Simulation summary

SiMe3(NHSiMe3) adsorbed on bare RuAl(110), 1.00 intact molecules per nm² by r²SCAN+rVV10 (remark: at best metastable, as a reacted form is lower in r2SCAN+rVV10) => energy cost of deforming the surface to its adsorbed geometry 0.04 eV, E(adsorbate in adsorbed geometry) − E(relaxed free adsorbate) 0.16 eV, interaction energy (E_int) of the distorted fragments, adsorbate and surface -1.35 eV, Ec^nl contribution to E_ads -0.68 eV
gas-phase addition reaction of RuO4 with H2O giving RuO3(OH)2 by transition-state theory with Eckart tunneling on r²SCAN-D4//ωB97X-D3(BJ) (remark: not checked against measurements; may be far slower at low pressure) => log10 rate constant (cm3 molecule-1 s-1, 100 °C, high-P limit) -28.0, log10 rate constant (cm3 molecule-1 s-1, 200 °C, high-P limit) -24.8, log10 rate constant (cm3 molecule-1 s-1, 300 °C, high-P limit) -22.7, log10 rate constant (cm3 molecule-1 s-1, 400 °C, high-P limit) -21.1
AlB2-type TiB2 (P6/mmm) by RPBE//rev-vdW-DF2 (remark: not checked against measurements) => temperature-dependent free energy of formation evaluated at 200 °C in the harmonic approximation -1.017 eV/atom, temperature-dependent free energy of formation evaluated at 300 °C in the harmonic approximation -1.012 eV/atom, temperature-dependent free energy of formation evaluated at 400 °C in the harmonic approximation -1.007 eV/atom
atomistic model 4 of SiO2 on the basal planes of 4H-SiC, regular C-C bond with added H (charge 0; spin moment 1 μB; 1.0 Å into the 4H-SiC from the interface at the Si face (0001) of 4H-SiC; nearest its centre are C at 0.7 Å, C at 1.2 Å and H at 1.3 Å) in a stack by PBEsol on HSE06 geometries (remark: atoms' shifts narrowly missed their lab check; one small model of the interface; the passivant doesn't stay bonded at the defect; the named bond stays whole, and another breaks) => defect-induced C 1s BE shift in the initial-state approximation (one atom, 0.7 Å from the defect center) -0.80 eV, defect-induced C 1s BE shift in the initial-state approximation (one atom, 1.2 Å from the defect center) 0.01 eV, defect-induced C 1s BE shift in the initial-state approximation (one atom, 2.0 Å from the defect center) 0.00 eV, defect-induced C 1s BE shift in the initial-state approximation (one atom, 2.3 Å from the defect center) -1.18 eV, defect-induced initial-state Si 2p binding-energy shift for one atom 2.5 Å from the defect center (lower-valued of 2 site types at that distance) 0.07 eV, initial-state Si 2p core-level shift (CLS) in binding energy due to the defect for a single atom at 2.5 Å from its centre (higher in value of 2 inequivalent sites there) 0.13 eV
TS for the homogeneous vapor-phase exchange of ligands that converts Si(OCH3)4 and Al(CH3)3 into Si(CH3)(OCH3)3 and Al(CH3O)(CH3)2, reaction path with spin multiplicity 1 by ωB97X-D3(BJ) => Si···O separation in the bond undergoing cleavage 1.79 Å, Mayer bond order of the breaking Si–O bond 0.72, Al···C separation in the bond undergoing cleavage 2.06 Å, Mayer bond order of the breaking Al–C bond 0.69, r(Si–C) for the bond being formed 2.31 Å, Mayer bond order of the incipient Si···C bond 0.48
loss of Cl⁻ from gaseous CH2Cl⁻ to give CH2 by ωB97M-V//ωB97X-D3(BJ) (remark: not checked against measurements) => ΔE of dissociation at 0 K 1.18 eV
wurtzite-structure AlN containing 4.17 at.% strontium and 4.17 at.% titanium relative to total cations, stress-free, Al44Sr2Ti2N48 SQS supercell, one configuration, monodomain by DFT-LDA (remark: not checked against measurements) => stiffness tensor element c11 352 GPa, stiffness tensor element c12 143 GPa, stiffness tensor element c13 118 GPa, stiffness tensor element c33 321 GPa, stiffness tensor element c44 103 GPa
bond scission in CH3CHC* yielding CH2CHC* + H* on hexagonal MoSi2(10-11) terminated by Si atoms by rev-vdW-DF2 (remark: this method missed its lab check; the surface itself rearranges) => Ea from the adsorbed reactant 1.49 eV
F on O's site in amorphous In-Ga-Zn oxide (In:Ga:Zn = 3:2:1), charge +1, as a fluoride ion, with F bonded to Ga at 2.09 Å, In at 2.26 Å, In at 2.32 Å by r²SCAN (remark: a learned potential made the glass) => highest harmonic LVM wavenumber of the defect in a rigid host 320 cm⁻¹, Bader charge on that F atom -0.80 e
H atom transfer from adsorbed CHNH to the Al-terminated Al3Ta(110) surface, leaving HCN* by r²SCAN+rVV10//rev-vdW-DF2 (remark: the same calculation in rev-vdW-DF2 missed its lab check) => Ea from the adsorbed reactant 1.56 eV
initially bare GaN(10-10), after adsorbing 3.0 HF per nm², 0.99 nm² cell by r²SCAN+rVV10 => valence band maximum of the slab's upper half relative to vacuum -7.08 eV, E_CBM − E_vac for the slab's top half -4.15 eV
clean (100)-oriented TiN surface, C atom (bonded to 3 H and C; one of 3 alike) of intact adsorbed GaEt3, surface coverage 0.86 nm⁻² by RPBE ΔSCF on r²SCAN+rVV10 geometries (remark: its lab check passed, but had no case like this; the hole is probably overscreened in this small cell) => Fermi-referenced C 1s XPS binding energy calibrated to a single measured peak 285.68 eV
a-Al2O3 slab with 7.2 surface OH per nm², octylphosphonic acid adsorbed, 2.22 nm² supercell, gas pressure 10 Pa by transition-state theory on ωB97M-V//r²SCAN+rVV10 (remark: not checked against measurements; includes a surface proton's move; one patch of a glass that a learned potential made; the slab has a lower form) => log10 θ_mol,eq (fractional, non-reactive) at 250 °C 0.0
neutral K atom interacting with a neutral Sn atom in vacuum, spin-polarized (unrestricted), lowest state found by scalar-relativistic r²SCAN => twice the total spin projection (2S_z) at 0.25 Å 1, twice the total spin projection (2S_z) at 0.3 Å 1, twice the total spin projection (2S_z) at 0.35 Å 1, twice the total spin projection (2S_z) at 0.4 Å 1, twice the total spin projection (2S_z) at 0.45 Å 1, twice the total spin projection (2S_z) at 0.5 Å 3
BPSG (Si28B6P4O75 model, Si:B:P = 14:3:2), one NH3 molecule, at the bottleneck window of one cell, a ring made up of 5 Si, 1 B, 1 P and 7 O, centered 2.14 Å from the nearest atom of the guest-free glass, shortest contact r(H···O) = 2.12 Å by r²SCAN+rVV10 (remark: not checked against measurements; the glass is a bond-switching model; a lower path may be missing) => permeation barrier (highest point on the lowest-barrier path through the glass, relative to the free gas) 0.30 eV, overall diffusion barrier along the optimal minimum-energy path (MEP) through the glass, referenced to the lowest-energy site 1.28 eV, zero-point contribution to the permeation barrier 0.13 eV
the gas-phase dissociative electron attachment e⁻ + imidazole → C3H3N2 (SMILES C1=CN=C[N]1) + H⁻ by PBE0-D3(BJ)//ωB97X-D3(BJ) (remark: not checked against measurements) => thermochemical reaction threshold ΔE(0 K) 3.45 eV
bare Mo(110), reaction [S]* + Mo(CO)6 → [S]Mo(CO)5* + CO at a full inhibitor layer of hexanethiol (bound by HexSH → C6H13* + S* + ½ H2; 2.6 per nm²), 1.54 nm² cell by optB88-vdW//r²SCAN+rVV10 (remark: not checked against measurements; an unconfirmed saddle) => transition-state energy referenced to the reactants at infinite separation 0.18 eV, transition-state energy relative to the adsorbed state 1.01 eV
Hg3Tl (Pm-3m), relaxed using the r2SCAN functional by PBEsol + Boltzmann transport with a constant mean free path (remark: the same calculation in r2SCAN missed its lab check) => ordinary RH (295 K, B → 0) -6.09 ×10⁻¹⁰ m³/C
neutral Si atom interacting with a neutral Ge atom in vacuum, μ < 0 if Ge is δ−, lowest-energy electronic solution found by scalar-relativistic r²SCAN => dipole moment at a separation of 0.2 Å -0.11 D, dipole moment at a separation of 0.25 Å -0.26 D, dipole moment at a separation of 0.3 Å 0.26 D, dipole moment at a separation of 0.35 Å -3.80 D, dipole moment at a separation of 0.4 Å -1.38 D, dipole moment at a separation of 0.45 Å 0.91 D
methylated amorphous SiO2 (a model of SiOCH), with 2.8 Si-CH3 and 1.4 OH per nm², reaction O-H* + BuCCH → O-(BuCCH·H)* (BuCCH = 1-hexyne), 1.45 nm² cell by r²SCAN+rVV10 (remark: not checked against measurements; one patch of a glass that a learned potential made; the slab may have a lower form) => ΔEr for forming the adsorbed products from the non-interacting reactants -1.81 eV
amorphous phase of In-Ga-Zn-O with 10:1:1 cation stoichiometry, O atom (bonded to 3 In and 1 Ga at 1.84 to 2.32 Å) (the higher in coupling of 2 such), non-defective cell, melt-quench realization 1 by r²SCAN with semicore states (remark: such values missed their lab check; a learned potential made the glass) => NQCC C_Q for ¹⁷O -1.85 MHz
gas-phase reaction Sr(OtBu)2 → Sr(OtBu) + OtBu by ωB97M-V//PBE0-D3(BJ) (remark: not checked against measurements) => bond dissociation enthalpy at 298 K 390.8 kJ mol⁻¹, ΔG_rxn at 298 K and 1 bar 347 kJ mol⁻¹, ΔG_rxn at 500 K and 1 bar 314 kJ mol⁻¹, ΔG_rxn at 700 K and 1 bar 280 kJ mol⁻¹
gaseous WF(OH), name: fluoro(hydroxo)tungsten by ωB97M-V//ωB97X-D3(BJ) (remark: not checked against measurements) => anion vertical electron detachment energy (VEDE) 1.14 eV
gas-phase dissociative ionization e⁻ + SiCl2(PMe3) → SiCl(PMe3) + Cl⁺ + 2 e⁻ by PBE0-D3(BJ)//ωB97X-D3(BJ) (remark: not checked against measurements) => thermochemical reaction threshold ΔE(0 K) 17.14 eV
the aqueous cleavage of the Si-C bond of Si(OH)3-CH2SiH3 (a cluster model of SiC or SiCO) by HF2⁻, no further explicit waters, etchant at 1 mol/L, associative path by ωB97M-V/SMD//B3LYP-D4 (remark: this method missed its lab check; the change with temperature is unreliable; B3LYP-D4 and ωB97M-V disagree, so the saddle may be misplaced; with so few waters the separated reactants lie too high, so the etchant seems too reactive) => Gibbs free energy of activation ΔG‡ at 80 °C for the greatest climb from the reactants or any previously reached minimum 125.6 kJ mol⁻¹, common logarithm of the transition-state theory (TST) rate per bond per second in 1 molar etchant at 80 °C -5.7
amorphous SiC:H with a hydrogen content of 42 at.% (simulation cell Si40C44H60), reaction Si-Si + HF → Si-F + H-Si of one molecule with one Si-Si bond, one site selected for a low-lying transition state, d(Si–Si) = 2.47 Å, attacked Si with 3 C and 1 Si neighbors, leaving Si with 3 C and 1 Si, ∠ at the latter = 101°, 110° and 119° from this bond by rev-vdW-DF2 on r²SCAN+rVV10 geometries (remark: not checked against measurements; the glass is a bond-switching model) => ΔE(free molecule + empty glass → pre-reaction complex) 0.32 eV
polar orthorhombic (Pca21) HfO2 with Ca on 3.12% of the cation sites and compensating vacancies on 1.56% of the O sites, film orientation (001), 0% biaxial strain, Hf31CaO63 simulation cell, one quasi-random structure by GGA-PBEsol (remark: not checked against measurements) => cell parameter a 5.232 Å, lattice constant b 5.021 Å, cell parameter c 5.062 Å
amorphous In-Zn oxide (In:Zn = 1:2), O atom (bonded to 1 In and 3 Zn at 1.95 to 2.22 Å), defect-free, quenched sample 1 by r²SCAN (remark: such values missed their lab check; a learned potential made the glass) => NQCC C_Q for ¹⁷O 2.10 MHz, asymmetry ηQ of the quadrupole coupling tensor 0.26
amorphous TiO2 with 4.1 OH per nm², reaction [C4H9O3P]H* + MoCl5 → [C4H9O3P]MoCl4* + HCl at a full inhibitor layer of butylphosphonic acid (bound by BuPO3H2 + OH* → PC4H10O3* + H2O; 3.4 per nm²), 1.46 nm² cell by optB88-vdW//r²SCAN+rVV10 (remark: not checked against measurements; one patch of a glass that a learned potential made) => ΔE, separated reactants → separated products 0.15 eV
neutral Ne atom interacting with a neutral Re atom in vacuum, vs. Ecm, classical scattering on the repulsive part of V(r), lowest state found by scalar-relativistic Hartree-Fock (remark: not checked against measurements) => diffusion cross-section Q⁽¹⁾ at E = 100 eV 3.42 Å², diffusion cross-section Q⁽¹⁾ at E = 300 eV 1.99 Å², diffusion cross-section Q⁽¹⁾ at E = 1000 eV 1.04 Å², diffusion cross-section Q⁽¹⁾ at E = 3000 eV 0.520 Å²
dissociation of adsorbed OH into adsorbed H and O on Si-terminated NbSi2(10-12) by harmonic transition-state theory on optB88-vdW//rev-vdW-DF2 (remark: the same calculation in rev-vdW-DF2 missed its lab check on barriers) => log10 of the rate constant of the forward reaction in s⁻¹ at 200 °C 5.2, log10 of the rate constant of the forward reaction in s⁻¹ at 300 °C 6.6, log10 of the rate constant of the forward reaction in s⁻¹ at 400 °C 7.5
amorphous phase of In-Ga-Zn-O with 1:2:1 cation stoichiometry, In atom (bonded to 6 O; 3.95 Å from the defect) at interstitial H (charge +1; as a hydroxyl; nearest metals Ga at 2.3 Å, Zn at 2.4 Å, Ga at 2.5 Å, Zn at 2.7 Å and Ga at 2.9 Å) by r²SCAN (remark: not checked against measurements; a learned potential made the glass; without the cell's charged background, about 0.2 eV higher per unit of positive charge; with the core hole its sign may differ) => initial-state chemical shift of the In 1s binding energy from its mean in the defect-free film -0.18 eV, initial-state contribution to the In 1s binding energy shift, referenced to the same atom with no defect present -0.07 eV